- Sc2Ni2Ga3 (C2/m, monoclinic): DFT (r2SCAN) stiffness matrix element C46 -7.0 GPa
- V4WFe (P4/mmm, tetragonal): DFT (r2SCAN) formation energy from the elements -0.08 eV/atom